Simulation summary

an O vacancy near the interface of amorphous La2O3 on amorphous SiO2, 3.3 Å into the amorphous SiO2 from interface 1, at a site bonded to 2 Si | r²SCAN (remark: one site in one model; a metastable level in HSE06; the same calculation in HSE06 missed its lab check) | transition level above valence band of amorphous La2O3 (+2/+1): 0.30 eV | transition level above valence band of amorphous La2O3 (0/-1): 3.51 eV